DFT results

Crystal & Method & Elongation of the equilibrium shape & Flatness of the equilibrium shape & Mean surface energy of the equilibrium shape [J/m²] & Formation energy of a 5 nm particle [eV per atom] & Sphericity of the equilibrium shape \\
\hline
kappa-CoHf$_{9}$Mo$_{4}$ & r2SCAN+rVV10 & 1.01 & 1 & 2.58 & 0.233 & 0.98 \\